| Crystal | Space group | System | Theory | Remark | Result |
|---|---|---|---|---|---|
| SiH3I* on Si-terminated C54-TiSi2(111) precovered with 15.4 Si*/nm² | - | supercell area of 1.36 nm² | optB88-vdW//rev-vdW-DF2 | the same calculation in rev-vdW-DF2 missed its lab check on clean surfaces; the layer is metastable | adsorbate binding energy (negative = attractive) -0.58 eV |
| IGZO | P2/m, No. 10 | Ga vacancy paired with In-site Hf (VGa–HfIn), Ga and Zn ordered in rows, charge -1, spin 1/2, on the In site with 6 O at a mean 2.19 Å, about C1 symmetry, nucleus: Ga with 5 O at 1.80 to 2.17 Å, 2.17 Å from the atom with the most spin | r2SCAN on HSE06 geometries | - | ⁶⁹Ga nuclear quadrupole coupling eQV_zz/h -18.7 MHz; site spin magnetisation (Voronoi-cell integration) -0.007 electrons |
| bare Si(100) p(2×2) surface with tilted dimers | - | Cl atom (bonded to Al, and to Si of the surface; one of 2 alike) of intact adsorbed AlMeCl2, surface concentration Γ = 0.85 nm⁻² | r2SCAN ΔSCF on r2SCAN+rVV10 geometries | not checked against measurements; at best metastable, as a reacted form is lower | core-level Cl 2p3/2 binding-energy shift (relative to Cl bonded to Al in gaseous AlMeCl2) -1.04 eV; initial-state part of the Cl 2p3/2 shift (relative to Cl bonded to Al in gaseous AlMeCl2) 1.48 eV; final-state (screening) part of the Cl 2p3/2 shift (relative to Cl bonded to Al in gaseous AlMeCl2) -2.52 eV |
| 4H-SiC | P63mc | Mg on Si's site next to a vacancy of C, 4H polytype, charge +1, spin 1/2, on the hexagonal site of Si and the quasi-cubic site of C, about C1 symmetry, nucleus: C with 4 Si at 1.88 to 1.89 Å, 2.91 Å from the atom with the most spin, the highest in isotropic coupling's size of 3 such | PBEsol on HSE06 geometries | - | isotropic ¹³C hyperfine coupling constant 8.12 MHz; anisotropic ¹³C HFC A_aniso (A∥ = A_iso + 2A_aniso) 5.55 MHz; site spin magnetisation (Voronoi-cell integration) 0.051 electrons |
| electron-impact ion-pair formation from gas-phase SnS2 giving SnS⁺ and S⁻ | - | - | B2GP-PLYP-D3(BJ)//ωB97X-D3(BJ) | not checked against measurements | thermochemical threshold at 0 K 9.46 eV |
| O at the asymmetric 61.9° grain boundary (1 -5 5)/(-7 -1 1) (Σ17) in bcc Mo | - | lowest-energy configuration found, 1.41 solute atoms/nm² | DFT-r2SCAN | the solute changed the boundary's structure | closest O-Mo approach 2.04 angstrom; average net Bader charge per O solute atom -1.22 e; average volume of the Voronoi polyhedra around the O solute atoms 12.8 Å^3 |
| amorphous Ga2O3 | - | Ga atom (bonded to 4 O at 1.83 to 1.86 Å), defect-free, quenched sample 1 | r2SCAN with semicore states | such values missed their lab check; a learned potential made the glass | C_Q(⁷¹Ga) -18.6 MHz |
| a-Ga-Zn-O (cation ratio Ga:Zn = 2:1) | - | Ga atom (with a share of the trapped electrons; neighbours O at 1.86, 1.94 and 1.95 Å; nearest metal Ga at 2.53 Å; 1.42 Å from the defect) at an O vacancy holding one H (charge -1; as H on metal; the missing O was bonded to 3 Ga; nearest metals Ga at 1.4 Å, Ga at 1.6 Å, Ga at 2.2 Å, Ga at 3.4 Å and Zn at 3.4 Å) | LAK on r2SCAN geometries | such values missed their lab check; a learned potential made the glass; metals trap two of the electrons, and in HSE06 such forms are almost never as stable as charge +1 | C_Q(⁷¹Ga) -25.3 MHz; η_Q 0.58 |
| freestanding HfO2 membrane with (001) faces and 6 cation layers, derived from the polar oIII polymorph (Pca2_1) | - | polarized along c, with F⁻ adsorbates on the positive surface and fluorine substituted for oxygen on the negative, each at a coverage of 1 per 26 Å² | LDA on r2SCAN+rVV10 geometries | not checked against measurements | E_surf (mean of both faces, relative to the crystal and free HF and H2O at 0 K) 1.25 J/m^2; energy above the monoclinic bulk (space group P21/c), with HF and H2O referenced to the free molecules at 0 K 388.6 meV per cation; parent bulk phase energy with the monoclinic (P21/c) bulk set to zero 48.6 meV per cation; vacuum level of the positively polarized surface relative to the negatively polarized surface -0.94 eV |
| reaction Ta((CH3)3CN)(N(CH3)2)2* → Ta(N(CH3)2)2* + (CH3)3CN* on Si-terminated TaSi2(10-12) | - | - | rev-vdW-DF2 | - | transition-state Ta–N bond length for the bond being broken 3.73 angstrom; imaginary frequency of the transition state (magnitude, rigid slab) 51 cm-1; transition-state net Bader charge of the adsorbate -1.03 e; ΔE_ZPE‡ for the forward reaction -0.04 eV |
| Pt(111) (clean surface) | - | reaction [C6H15O3Si]* + Hf(NMe2)4 → NMe2* + [C6H15O3Si]Hf(NMe2)3* (Hf(NMe2)4 = tetrakis(dimethylamido)hafnium) at a full inhibitor layer of trimethoxy(propyl)silane (bound by Si(nPr)(OMe)3 → SiC6H15O3* + ½ H2; 1.8 per nm²), supercell area 1.67 nm², p_gas = 10 Pa | transition-state theory on optB88-vdW//r2SCAN+rVV10 | not checked against measurements; an unconfirmed saddle; the product can fall back, so it assumes a further step that takes 1 s; with estimated vibrations | log10 of the net turnover frequency in s⁻¹ at 150 °C, neglecting competing reactions -13.9; log10 of the net turnover frequency in s⁻¹ at 250 °C, neglecting competing reactions -14.7; log10 of the net turnover frequency in s⁻¹ at 350 °C, neglecting competing reactions -15.3 |
| dissociation of CH3CH2CH2CH2* into CH3CH2CH2CH* and H* on Si-terminated hexagonal MoSi2(10-11) | - | - | harmonic transition-state theory on optB88-vdW//rev-vdW-DF2 | the same calculation in rev-vdW-DF2 missed its lab check on barriers | log10 of the forward rate constant in s⁻¹ at 200 °C 5.0; log10 of the forward rate constant in s⁻¹ at 300 °C 6.3; log10 of the forward rate constant in s⁻¹ at 400 °C 7.3; 300 °C reverse rate constant per site at unit coverages, log10(k/s⁻¹) 5.4 |
| W(110) (clean surface) | - | reaction MeSH → SMe* + H* (by S-H scission; MeSH = methanethiol), surface cell area 1.13 nm² | RPBE//r2SCAN+rVV10 | not checked against measurements | reaction energy to the adsorbed products, relative to the separated reactants -2.40 eV |
| amorphous SiO2 surface bearing 4.1 OH groups per nm² | - | reaction O-H* + SiH3(NSi2H6) → O-SiH2(NSi2H6)* + H2 (first ligand exchange), 1.45 nm² supercell | ωB97M-V//r2SCAN+rVV10 | not checked against measurements; one patch of a glass that a learned potential made | E_ads before reaction (negative = bound) -0.78 eV; reaction energy from separated reactants to separated products -1.37 eV; ΔE_rxn from the separated reactants to the separated products, at the most favourable site found -1.61 eV; energy of the adsorbed products relative to the separated reactants, before desorption -1.43 eV; energy required to desorb the gaseous product 0.06 eV |
| amorphous phase of In-Ga-Zn-O with 5:1:6 cation stoichiometry | - | O atom (bonded to 1 In, 1 Ga and 1 Zn; to 2 In, 1 Ga and 1 Zn without the defect; 2.18 Å from the defect) at interstitial H (charge -1; as a hydroxyl; nearest metals Zn at 2.4 Å, In at 2.6 Å, In at 2.8 Å, In at 2.9 Å and In at 3.1 Å) | DFT-r2SCAN | not checked against measurements; a learned potential made the glass; metals trap two of the electrons, and in HSE06 such forms are almost never as stable as charge +1; includes a lasting rearrangement of the glass; without the cell's charged background, about 0.2 eV higher per unit of positive charge; with the core hole its sign may differ | O 1s BE shift (initial state only) vs. mean O BE of the defect-free film 0.20 eV; initial-state O 1s core-level binding energy shift relative to the same atom in the defect-free structure -0.44 eV |
| gas-phase dissociative ionization e⁻ + AlMe2(OCH2CF3) → AlMe2 + OCH2CF3⁺ (rearranged) + 2 e⁻ | - | - | B2GP-PLYP-D3(BJ)//ωB97X-D3(BJ) | not checked against measurements | thermochemical threshold at 0 K 13.01 eV |
| amorphous WO3 slab model of tungsten native oxide with 4.1 OH/nm² relative to an amorphous SiO2 slab with 4.1 OH/nm² | - | initial uptake of HfCl4 with no inhibitor, precursor supplied at 10 Pa | transition-state theory on HSE06-D3(BJ)//r2SCAN+rVV10 (no better than guessing on published processes) | r2SCAN+rVV10 missed its lab check on sticking probabilities; first steps on ideal surfaces, not a film's selectivity; one patch of a glass that a learned potential made; the slab has a lower form; this approach missed its lab check on selectivity | orders of magnitude in uptake-rate ratio, oxidized W over SiO2, at 150 °C 0.0; orders of magnitude in uptake-rate ratio, oxidized W over SiO2, at 250 °C 0.0; orders of magnitude in uptake-rate ratio, oxidized W over SiO2, at 350 °C 0.0 |
| TaN | P-6m2 | WC-type structure, in uniaxial strain normal to (10-10), lateral lattice held | DFT-PBEsol | - | σ_true at 18% tensile strain 65.2 GPa; σ_true at 21% tensile strain 64.7 GPa; σ_true at 24% tensile strain 56.2 GPa |
| antiparallel bilayer HfSe2 with AbC AcB stacking | - | ε_xx = ε_yy = +2%, atomic planes listed from the bottom, A/B/C for anions and a/b/c for cations | rev-vdW-DF2 | not checked against measurements | electrostatic potential jump from the vacuum below to the vacuum above 64.3 mV; interlayer shear phonon frequency with the layers treated as rigid 11.7 cm-1; layer-breathing phonon frequency with the layers treated as rigid 26.7 cm-1; interlayer electrostatic potential difference (top minus bottom, averaged over each layer's atoms) 53.7 mV |
| three-coordinated Si defect (2 × N, 1 × O neighbors) near the interface of Si(001) with Si2N2O | - | 3.5 Å into the amorphous Si2N2O from interface 1, total charge 0, reaction: Si-H + H2O → Si-OH + H2 | r2SCAN+rVV10 | one path at one site in one model; not checked against measurements | initial state (IS) energy with the noninteracting neutral passivated defect and H2O gas molecule as the reference -0.22 eV; energy at the top of the reaction barrier, taking the isolated uncharged passivated site plus H2O in vacuum as zero 1.42 eV; ΔE of the final state (reference: passivated site alone at q = 0 and free H2O) -0.33 eV |
| single Mo adatom on monolayer MoTe2 | - | - | r2SCAN+rVV10 | this method missed its lab check on barriers; the adatom is metastable, as it's lower once it enters or rearranges the surface; functionals disagree on its spin | adatom migration barrier for hopping in the most favourable direction 0.184 eV |
| amorphous phase of In-Ga-Zn-O with 1:1:4 cation stoichiometry | - | O atom (bonded to 3 In and 1 Zn; 3.55 Å from the defect) at interstitial H (charge -1; as a hydroxyl; nearest metals Zn at 2.2 Å, Zn at 2.4 Å, Zn at 2.4 Å, Ga at 2.6 Å and In at 2.9 Å) | DFT-r2SCAN | such values missed their lab check; a learned potential made the glass; it may ionize in a larger cell; metals trap two of the electrons, and in HSE06 such forms are almost never as stable as charge +1 | C_Q(¹⁷O) 4.18 MHz; η_Q 0.29 |
| neutral Si–O bond hydrolysis in Si(OSiH3)(OH)F–OSiH3 (SiO2 cluster model) in water | - | model with 3 extra explicit waters, reacting associatively in pure water | ωB97M-V/C-PCM//B3LYP-D4 | this method missed its lab check; the change with temperature is unreliable | common logarithm of the transition-state theory (TST) rate per bond per second in pure water at 80 °C 1.1; common logarithm of the transition-state theory (TST) rate per bond per second in pure water at 160 °C 1.6 |
| dissociative attachment process e + MgH(OH) → H⁻ + Mg(OH) in the gas phase | - | - | B2GP-PLYP-D3(BJ)//ωB97X-D3(BJ) | not checked against measurements | thermochemical threshold at 0 K 2.35 eV |
| zinc oxide | - | Zn vacancy paired with Zn-site In (VZn–InZn), charge state -1 | DFT-r2SCAN | such values missed their lab check | defect-induced change in the 1s binding energy of one oxygen atom 1.5 Å from the center of the defect (initial-state model, relative to the perfect crystal) -0.94 eV; defect-induced change in the 1s binding energy of one oxygen atom 1.9 Å from the center of the defect (initial-state model, relative to the perfect crystal) -1.00 eV; initial-state O 1s core-level shift (CLS) in binding energy vs. pristine bulk, mean over 2 atoms 2.8 Å from the defect centre 0.01 eV; initial-state O 1s core-level shift (CLS) in binding energy vs. pristine bulk, mean over 2 atoms 3.2 Å from the defect centre -1.57 eV; defect-induced change in the 1s binding energy of one oxygen atom 3.5 Å from the center of the defect (initial-state model, relative to the perfect crystal) -0.17 eV |
| SnHgSr | P63mc, No. 186 | r2SCAN-relaxed structure | DFT-r2SCAN | its Fermi surface is small, so slight doping could change this greatly | average carrier speed at the Fermi level 6.44 ×10⁵ m/s |
| t-ZrO2 (101) slab in vacuum (P42/nmc, 5 cation layers) | - | indices referred to a 3.6 × 3.6 × 5.2 Å cell, in-plane lattice parameters optimized, as-cut areas used, clean surfaces | r2SCAN+rVV10 | the same calculation in HSE06 missed its lab check; the k-mesh can miss a band edge | ionization energy from the bulk VBM averaged over both surfaces 7.73 eV |
| gas-phase ion-pair formation e⁻ + SiEtCl2 → SiEtCl⁺ + Cl⁻ + e⁻ | - | - | PBE0-D3(BJ)//ωB97X-D3(BJ) | not checked against measurements | thermochemical threshold at 0 K 8.23 eV |
| the aqueous half-reaction [SnCl2(H2O)4]²⁺ + 2 e⁻ ⇌ [SnCl2(H2O)2] + 2 H2O | - | - | PBE0-D3(BJ)/SMD//B3LYP-D4 with no outer waters and a literature proton hydration energy | the same calculation in ωB97M-V/SMD missed its lab check; the method's mean absolute error on like measurements is 0.38 V | standard reduction potential vs. SHE 0.90 V |
| zinc selenide | - | Zn-site As (AsZn) | G₀W₀@r2SCAN + r2SCAN relaxation energies | a charge may not be stable; the host's gap may be too narrow; not converged with the cell's size; not checked against measurements | ε(2+/1+) − E_v 0.25 eV |
| carbon-doped oxide (SiCOH) with one CH3 per Si (amorphous Si22C22O33H66 model) | - | one H2 molecule, guest in the most stable position of one cell, its centre 2.7 Å from the nearest atom of the empty glass, nearest guest–host pair H–H at 2.54 Å | r2SCAN+rVV10 | not checked against measurements; the glass is a bond-switching model | gas insertion energy E_ins (w.r.t. the free gas, negative for binding) -0.09 eV; solution-energy zero-point correction ΔE_ZPE 0.05 eV |
| the gas-phase reaction SiCl(CH3)3 + SiF(OH)(OSiH3)2 → Si(CH3)3(OSiF(OSiH3)2) + HCl | - | second reactant: a molecular model of a silanol beside a fluoride; surface modeled: silica | ωB97M-V//ωB97X-D3(BJ) | not checked against measurements | Δ‡H at 298 K (singlet PES, referenced to separated reactants) 101.9 kJ mol⁻¹ |